We ran r²SCAN+rVV10 with HSE06 band edges on the Bi(0001)/MgCO3(10−14) (calcite type) interface and found that its Schottky barrier to the conduction band is 2.84 eV.

When Si2N2O(010) on top of Ta(100) is calculated with r²SCAN+rVV10 (remark: this method missed its lab check), the out-of-plane static dielectric constant of the film is 6.13.

When Pn-3m Cu2O(111) on P63/mmc MoSe2(0001) is calculated with r²SCAN+rVV10 with HSE06 band edges, the VBO (Cu2O − MoSe2) is 0.10 eV and the CBO (Cu2O − MoSe2) is 0.65 eV.

When TiO2(100) [P42/mnm] on top of NbO2(100) is calculated with r²SCAN+rVV10, the separation work is 1.13 J/m², the closest atomic contact across the interface is 1.97 angstrom and the interface dipole (ID) is 1.39 eV.

When Si2CN4(100) on top of Rb2TeCl6(100) is calculated with r²SCAN+rVV10, the separation work is 0.36 J/m², the closest atomic contact across the interface is 2.12 angstrom and the interface dipole (ID) is 2.81 eV.

We ran r²SCAN+rVV10 with HSE06 band edges on ZrSe3(001) contacted by Pd5B2(100) (remark: this method failed a lab check: a barrier's change between two metals on one substrate) and found that its Schottky barrier to the conduction band is 0.44 eV and its Schottky barrier to the valence band is 0.50 eV.

We ran r²SCAN+rVV10 on R-3c Al2O3(0001) on Pm-3m NiAl(111), which rearranged (remark: this method missed its lab check) and found that its ion-clamped dielectric constant of the film perpendicular to its plane is 3.09.

When the junction between Ge and GaAs, pseudomorphic on Ge(110) is calculated with HSE06+SOC, the VBO (Ge − GaAs) is 0.582 eV, the calculated band gap Eg of Ge is 0.716 eV and the calculated band gap Eg of GaAs is 1.306 eV. In the lab, the interface of Ge with GaAs shows a valence band offset of 0.56 eV (Ge's edge is the higher).